DFT results

Task: estimate the DFT-LDA result for TaNiGa (P-6m2).
Answer: energy of formation -0.3 eV per atom

Task: estimate the DFT-LDA result for Ni<sub>2</sub>Ag<sub>2</sub>SnSb (P4mm).
Answer: energy of formation 0.1 eV per atom

Task: estimate the DFT (r2SCAN) result for sodium tetrathiotantalate (I-42m).
Answer: energy of formation -1.3 eV per atom

Task: estimate the AM05 result for Fe<sub>3</sub>Sn<sub>2</sub>Pb (P-6m2) (remark: doubtful: it includes the strain energy of another functional's geometry).
Answer: energy of formation 0.1 eV per atom

Q: What does BEEF-vdW give for TiRh5 (Cmmm)?
A: The energy of formation is -0.4 eV per atom.

Q: What does r²SCAN+SOC give for AgSn<sub>4</sub> (Ccce)?
A: The energy of formation is 0.2 eV per atom.

Task: estimate the DFT (r2SCAN) result for ZrCo<sub>2</sub>As<sub>2</sub> (I4/mmm).
Answer: energy of formation -0.5 eV per atom

Task: estimate the hybrid DFT (HSE06) result for Nb2RuNi (P4/mmm).
Answer: energy of formation -0.2 eV per atom

Q: What does DFT (r2SCAN) give for Be4CdZn3S8 (P3m1)?
A: The energy of formation is -1.0 eV per atom.

Q: What does DFT (PBEsol) give for LiBeAs (P63/mmc)?
A: The energy of formation is 0.0 eV per atom.

Q: What does DFT (PBEsol) give for KAgZnS2 (P2/c) (remark: doubtful: it relaxed to a cell whose proportions differ from the given one's by over 8%)?
A: The energy of formation is -0.7 eV per atom.

Q: What does DFT-LDA give for Ga<sub>4</sub>TeSe<sub>2</sub>S (Pm)?
A: The energy of formation is -0.5 eV per atom.